{"formula": "tetragonal AgCs₅O₂Te", "sg": "P4/mmm, no. 123", "case": "neutral Te on the Ag site (Te_Ag), 36-atom supercell, referenced to the pure elements", "xc": "r2SCAN+D4", "formation energy [eV]": -0.75}
{"formula": "trigonal CaCu₂S₂(112̄0) surface", "sg": "P3̄m1, no. 164", "case": "film 11.5 angstroms in thickness", "xc": "DFT-PBEsol", "ionization potential [eV]": 3.98}
{"formula": "orthorhombic IrSiTa", "sg": "Pnma, no. 62", "case": "W on the Ta site (W_Ta), 1 out of 8", "xc": "DFT (LDA)", "density of states within about 0.4 eV of the Fermi level [states/eV per atom]": 0.370}
{"formula": "2H AlCu₃ martensite", "case": "Ga on the Cu site (Ga_Cu) (site 1 of 2), 1 out of 24", "xc": "DFT-PBEsol", "density of states within about 0.4 eV of the Fermi level [states/eV per atom]": 0.299}
{"formula": "tetragonal CuIn₄Pd", "sg": "I422, no. 97", "case": "neutral Pd vacancy defect (Vac_Pd), supercell size: 24 atoms", "xc": "r2SCAN+SOC", "remark": "doubtful", "density of states within about 0.4 eV of the Fermi level [states/eV per atom]": 0.370}
{"formula": "tetragonal RuSi₃Sr", "sg": "I4mm, no. 107", "xc": "DFT-PBEsol", "density of states within about 0.4 eV of the Fermi level [states/eV per atom]": 0.494}
{"formula": "MgPd6Ga8", "sg": "R-3", "case": "(0001) surface, 10.3 Å film", "xc": "DFT-HSE06", "remark": "doubtful: it includes the strain energy of another functional's geometry", "surface energy [J/m2]": 1.23}
{"formula": "orthorhombic AuPd₄Sc(100) surface", "sg": "Cmmm, no. 65", "case": "film 8.0 angstroms in thickness", "xc": "PET-OMAD-S (machine-learned potential)", "surface energy [J/m2]": 1.69}
{"formula": "tetragonal AgLaMgSi₂(100) surface", "sg": "I4̄m2, no. 119", "case": "film 8.5 angstroms in thickness", "xc": "r2SCAN+SOC", "surface energy [J/m2]": 1.28}
{"formula": "trigonal NO₂Ti₆(112̄0) surface", "sg": "P3̄1m, no. 162", "case": "film 10.2 angstroms in thickness", "xc": "DFT-r2SCAN", "mean distance to the nearest neighbour [Å]": 2.039, "distance between the film's outermost nuclei [Å]": 8.967, "shortest distance between two atoms [Å]": 1.964}
{"formula": "RhRuTiZn", "case": "film with its surfaces parallel to the (110) planes, thickness ≈ 8 Å", "xc": "DFT-PBEsol", "density of states within about 0.2 eV of the Fermi level [states/eV per atom]": 0.632}
{"formula": "Mn4Ir3PtSn4", "sg": "P-43m", "xc": "DFT-r2SCAN", "remark": "not the ground state", "Poisson's ratio (Hill average)": 0.377, "longitudinal speed of sound in a polycrystal [km/s]": 4.058, "transverse speed of sound in a polycrystal [km/s]": 1.802, "elastic Debye temperature [K]": 224.8}
{"formula": "cubic AcHO(110) surface", "sg": "F4̄3m, no. 216", "case": "film 8.3 angstroms in thickness", "xc": "DFT-r2SCAN", "electron affinity [eV]": 0.64}
{"formula": "orthorhombic AlCrMnO₄", "sg": "Imma, no. 74", "xc": "DFT-PBEsol", "largest spin moment on one atom [μB]": 3.969}
{"formula": "Be2Ru", "sg": "P63/mmc", "case": "neutral Ru-on-Be antisite (site 1 of 2), 36-atom cell, Be-rich", "xc": "DFT-r2SCAN", "formation energy [eV]": 3.07}
{"formula": "Hf2Ge", "sg": "I4/mcm", "xc": "DFT-r2SCAN", "density of states within about 0.4 eV of the Fermi level [states/eV per atom]": 0.379}